DFT results

| Crystal | Symmetry | Method | Result |
|---|---|---|---|
| L21 Mn2SiV | - | r²SCAN | calculated electronic band gap 0.00 eV |
| RhRu5 | Cm | r²SCAN | V/N 13.5 Å³/atom |